compound, space group, theory, E_form [eV atom⁻¹]
Tl2NiMnO6, "Ibca, orthorhombic", r2SCAN+U, -1.15